{"compound": "Cs2MgS4Sn", "space_group": "I-42m", "method": "DFT (r2SCAN)", "V/N [Å^3/atom]": 30.2}
{"compound": "AlSi2Zr2", "space_group": "Immm", "system": "(100) surface plane, 7.7 Å film", "method": "BEEF-vdW", "average DOS within approximately ±0.2 eV of the Fermi level [states/eV per atom]": 0.562}
{"compound": "Mo6TaW5", "space_group": "Immm", "system": "neutral molybdenum on the tungsten site (site 2 of 3), 24-atom cell", "method": "r2SCAN+SOC", "average DOS within approximately ±0.4 eV of the Fermi level [states/eV per atom]": 0.443}
{"compound": "Al2CNTa4", "space_group": "P-3m1", "method": "HSE12+SOC", "average DOS within approximately ±0.4 eV of the Fermi level [states/eV per atom]": 0.229}